Calculated properties

Compound & Space group & Case & observed & Method & Remark & Surface formation energy [J/m2] \\
\hline
AlW2 & Fmmm & (001) surface, 19.6 Å film & - & r²SCAN & doubtful: it includes the strain energy of another functional's geometry & 3.96 \\
Al5Co2 & C2/m & (100) slab, 12.6 Å film & - & GGA-PBE & - & 1.53 \\
TiSiGe & Fdd2 & (100) surface, 6.1 Å film & - & GGA-PBEsol & - & 2.08 \\
Au2Pd & I4/mmm & (001) slab, 12.1 Å film & - & GGA-PBEsol & - & 1.31 \\
AuCrO2 & R-3m & (11-20) surface, 7.6 Å film & - & PET-OMat-S (machine-learned potential) & - & 1.26 \\
Fe2CoNi & P4/mmm & (110) surface, 5.4 Å film & - & MACE-MPA-0 (machine-learned potential) & - & 2.32 \\
wurtzite InSb & P63mc & (11-20) surface, 9.4 Å film & - & PW91 & doubtful: it includes the strain energy of another functional's geometry & 0.33 \\
AlGaB2N4 & Cm & (010) slab, 5.7 Å film & - & GGA-PBE & doubtful: it includes the strain energy of another functional's geometry & 1.01 \\
NiCu2 & Fm-3m & (111) surface, 9.5 Å film & - & PET-OMat-S (machine-learned potential) & - & 1.18 \\
Nb & - & (110) slab, 9.3 Å film & Nb (Im-3m): mean surface energy 2.1 J/m² (high temperature, near melting point) & MEAM (force field) & - & 2.25 \\
ordered Si1.5Ge0.5C & I-4m2 & (100) slab, 4.9 Å film & - & GGA-PBEsol & - & 1.54 \\
BiTlSe2 & R-3m & (11-20) slab, 8.6 Å film & - & MACE-MPA-0 (machine-learned potential) & - & 0.24 \\
tetragonal ZrO2 & - & (100) slab, 10.8 Å film & ZrO2 (tetragonal, P42/nmc): mean surface energy 0.9 J/m² (nanostructure, surface enthalpy, nanocrystalline samples, area from XRD crystallite size, oxide melt solution calorimetry) & r²SCAN & doubtful: it includes the strain energy of another functional's geometry & 1.30 \\
scheelite-type ZnCaF4 & - & (001) slab, 11.0 Å film & - & LDA & doubtful: it includes the strain energy of another functional's geometry & 0.69 \\
Ba2IrO4 & I4/mmm & (001) surface, 6.5 Å film & - & SevenNet-l3i5 (machine-learned potential) & - & 0.37 \\
rock-salt ScS & - & (110) slab, 3.6 Å film & - & r²SCAN & - & 1.11 \\
Nb2TiZrN4 & C2/m & (010) slab, 7.8 Å film & - & rev-vdW-DF2 & doubtful: it includes the strain energy of another functional's geometry & 2.88 \\
CoRuSi2 & P21 & (001) slab, 13.7 Å film & - & GGA-PBE & doubtful: it includes the strain energy of another functional's geometry & 1.84 \\
rutile SnO2 & P42/mnm & (110) surface, 6.8 Å film & - & TPSS & doubtful: it includes the strain energy of another functional's geometry & 0.97 \\
ilmenite-type MgSiO3 & - & (11-20) slab, 7.1 Å film & - & r²SCAN & - & 1.57 \\
Al3CuLa & I4mm & (100) slab, 8.5 Å film & - & GGA-PBEsol & - & 1.45 \\
zinc-blende CdS & - & (110) slab, 14.4 Å film & - & r²SCAN & - & 0.47 \\
AlIn2As2Sb & Imm2 & (100) slab, 8.7 Å film & - & SCAN & doubtful: it includes the strain energy of another functional's geometry & 0.55 \\
NbH & I4/mmm & (001) slab, 9.8 Å film & - & GGA-PBEsol & - & 2.75 \\
beta-Sn3N4 & - & (0001) slab, 3.4 Å film & - & GGA-PBEsol & - & 0.90 \\
emplectite (BiCuS2) & - & (100) slab, 6.2 Å film & - & PET-OMat-S (machine-learned potential) & - & 0.13 \\
Ru & - & (10-10) slab, 11.6 Å film & - & PW91 & doubtful: it includes the strain energy of another functional's geometry & 3.07 \\
ordered K0.6Na0.4Cl & Immm & (010) slab, 12.1 Å film & - & MACE-MPA-0+D3(BJ) (machine-learned potential) & - & 0.24 \\
TiGaSb & Fdd2 & (100) surface, 5.3 Å film & - & GGA-PBE & - & 0.67 \\
anhydrite (CaSO4) & - & (100) slab, 10.5 Å film & - & r²SCAN & - & 0.35 \\
BiS2 & C2/m & (001) slab, 22.0 Å film & - & LDA & doubtful: it includes the strain energy of another functional's geometry & 0.38 \\
ordered In0.5Ga0.5Sb & P3m1 & (11-20) slab, 8.9 Å film & - & PET-OMAD-S (machine-learned potential) & - & 0.39 \\